Simulation summary

1. Co7Fe (Fm-3m, no. 225): r2SCAN E_form -0.01 eV per atom
2. MgAlRhO4 (Imma), temperature: 300, grain: 20: Boltzmann equation in PET-MAD, on a structure that the potential relaxed and DFT didn't proportion of lattice thermal conductivity due to interband phonon tunnelling at 300 K (Boltzmann transport, machine-learned interatomic potential) 0.85 %, fraction of the scattering of heat-carrying phonons arising from four-phonon (4ph) processes at 300 K in a Boltzmann transport calculation with a machine learning interatomic potential (MLIP) 2.8 %, phonon mean free path at 50% cumulative lattice thermal conductivity at 300 K (BTE, machine-learning potential) 114.3 nm, κL along a at 300 K (MLIP, BTE) 48.89 W/(m K), MLIP-BTE κl ∥ b at 300 K 62.16 W/(m K), lattice thermal conductivity along the c axis at 300 K (BTE, MLIP) 43.65 W/(m K)
3. Ag5CuCa (I-4m2, no. 119): PBEsol V/N 18.0 A^3/atom
4. Nb3CuO8 (P21/c, no. 14): HSE06 net spin moment 0.00 μB per atom
5. LaCa2Na5N2 (R-3m, no. 166): vdW-DF-cx net spin moment 0.00 μB per atom
6. GaIn2AsSe3 (P3m1, no. 156): r2SCAN with independent particles and HSE06's gap, at long wavelengths IPA birefringence Δn(0) in the static limit 0.165, zero-frequency IPA refractive index n(0) 2.95
7. Sr6CBi2 (Fm-3m), (111) surface: r2SCAN work function 2.84 eV
8. GaPtS (P21/c, no. 14), (001) slab: r2SCAN specific surface energy 0.62 J/m2
9. Cd4AsI5 (P3m1, no. 156): r2SCAN+rVV10 density 5.49 g/cc, formation energy with respect to competing phases 43 meV per atom, cohesive energy of the solid 2.10 eV per atom
10. RhAsS (P213, no. 198): r2SCAN+rVV10 shear modulus of elasticity 104 GPa, Young's modulus 258 GPa
11. CrSiS3 (P-31m, no. 162): Boltzmann equation in r2SCAN+rVV10 (remark: without scattering by spins) r2SCAN Boltzmann-transport lattice thermal conductivity anisotropy (highest/lowest direction) at 300 K 20.49, r2SCAN BTE phonon thermal conductivity κph in the direction of poorest heat conduction at 300 K 2.31 W/(m K), r²SCAN+rVV10 κl,avg at T = 300 K 32.3 W/(m K)
12. PrAs (Fm-3m, no. 225): r2SCAN+rVV10 E_form -1.78 eV per atom; vs observed: formation enthalpy -73.4 kcal/mol (NaCl structure)